Simulation summary

Task: estimate the r²SCAN result for LuCmO3 (Pnma).
Answer: largest atomic moment 6.34 μB, magnetisation 0.00 T and lead of parallel spins over the best other order -9 meV per magnetic atom

Q: What does r²SCAN give for CrThTe3 (Pnma, #62)?
A: The largest atomic moment is 3.65 μB, the magnetisation is 0.32 T and the lead of parallel spins over the best other order is 14 meV per magnetic atom.

Q: What does r2SCAN+U give for MnBr2 (R3m)?
A: The largest atomic moment is 4.51 μB, the magnetisation is 0.34 T and the lead of parallel spins over the best other order is -11 meV per magnetic atom.
Experimentally, MnBr2 (CdI2 type, P-3m1) has an ordered moment of 5 μB (for Mn).

Q: What does r²SCAN give for CsCl-type europium sulfide?
A: The largest atomic moment is 6.88 μB, the magnetisation is 1.78 T, the size of the spin polarisation at Fermi level is 100 % and the lead of parallel spins over the best other order is 24 meV per magnetic atom.
Experimentally, EuS (Fm-3m) has a saturation magnetisation of 1.49 T (0 K).

Task: estimate the r²SCAN result for Mn6PdAu2 (Immm, #71).
Answer: largest atomic moment 3.97 μB, magnetisation 0.00 T, size of the spin polarisation at Fermi level 0.0 % and lead of parallel spins over the best other order -344 meV per magnetic atom

Q: What does r2SCAN+U give for NiMn2TeO6 (P2_1/c, #14)?
A: The largest atomic moment is 4.22 μB, the magnetisation is 0.00 T and the lead of parallel spins over the best other order is -14 meV per magnetic atom.

Q: What does r²SCAN give for MgNiAl4S8 (R3m)?
A: The largest atomic moment is 1.41 μB, the magnetisation is 0.00 T and the lead of parallel spins over the best other order is -33 meV per magnetic atom.

Q: What does r2SCAN+rVV10 give for Mn2PCl (P-6m2, #187)?
A: The largest atomic moment is 4.02 μB, the magnetisation is 0.00 T and the lead of parallel spins over the best other order is -222.3 meV per magnetic atom.

Q: What does r²SCAN give for Sr7Fe2O10 (R-3m, #166)?
A: The largest atomic moment is 3.54 μB, the magnetisation is 0.00 T and the lead of parallel spins over the best other order is -147 meV per magnetic atom.

Task: estimate the r²SCAN result for AgFe2O4 (P2/m, #10).
Answer: largest atomic moment 3.90 μB and magnetisation 0.91 T

Task: estimate the r²SCAN result for SnVO(PO4) (P-1).
Answer: largest atomic moment 1.53 μB, magnetisation 0.23 T and lead of parallel spins over the best other order 1 meV per magnetic atom

Q: What does r²SCAN give for GeV4O10 (P4_2/mnm, #136)?
A: The largest atomic moment is 0.83 μB, the magnetisation is 0.00 T and the lead of parallel spins over the best other order is -7.5 meV per magnetic atom.

Q: What does r2SCAN+U give for LiMoP2O7 (C2)?
A: The largest atomic moment is 1.76 μB, the magnetisation is 0.00 T and the lead of parallel spins over the best other order is -1.1 meV per magnetic atom.

Q: What does r²SCAN give for MnCo (R-3m, #166) (remark: the magnetic order is undecided)?
A: The largest atomic moment is 3.37 μB, the magnetisation is 0.00 T, the size of the spin polarisation at Fermi level is 0.0 % and the lead of parallel spins over the best other order is -4 meV per magnetic atom.

Task: estimate the HSE result for LiMoF4 (Cmmm).
Answer: largest atomic moment 1.41 μB and magnetisation 0.00 T

Q: What does r²SCAN give for ZrMnAl2 (P4/mmm, #123)?
A: The largest atomic moment is 3.31 μB, the magnetisation is 0.00 T, the size of the spin polarisation at Fermi level is 0.0 % and the lead of parallel spins over the best other order is -3 meV per magnetic atom.